Formula  Space group  Case  Functional  Remark  Result  experiment
ordered YSc0.5In0.5N2  P2/m  (010) in-plane biaxial strain of -0.5%  MACE-MPA-0+D3(BJ) (machine-learned potential)  -  lowest zone-center optical phonon frequency (negative if imaginary) 112.8 1/cm  -
PbSrZr2O6  P4/mmm  P = 3 GPa  PET-OMat-S (machine-learned potential)  -  atomic volume 14.3 A^3/atom  -
TaMoCo6  P4/mmm  -  PBE  doubtful: it includes the strain energy of another functional's geometry  formation enthalpy -0.12 eV/atom  -
Ho2YNi9Zn6  P6/mmm  -  PBE  4f levels left out  theoretical Eg sampled on the k-grid (possibly larger than the full-zone gap, set to 0 when less than 0.1 eV) 0.00 eV  -
ZrCu  Pm-3m  -  PBEsol  -  C44 48.55 GPa; Poisson's ratio (Voigt–Reuss–Hill average) 0.396; longitudinal acoustic velocity (polycrystalline average) 4.689 km s⁻¹; speed of sound (shear waves, polycrystal) 1.947 km s⁻¹; Debye temperature from elastic wave velocities 256.1 K  ZrCu (amorphous): Poisson's ratio = 0.36 (metallic glass), transverse speed of sound = 1.98 km/s (ultrasonic velocity), Debye temperature = 231 K
Cs2PbSnBr6  P4/m  cell parameters taken from Cs2PbSnI6  PBE0@PBE  -  theoretical band gap 2.76 eV  -
ScTaNb2Mn2  Imm2  -  PBEsol  -  maximum distance from Nb to its first-shell neighbors 3.000 Å  -
Sr2HgB2O6  R-3m  (0001) in-plane biaxial strain of -3%  r2SCAN  -  strain energy per atom 20.27 meV per atom; mean in-plane stress σ∥ (positive = tensile) -8.329 GPa  -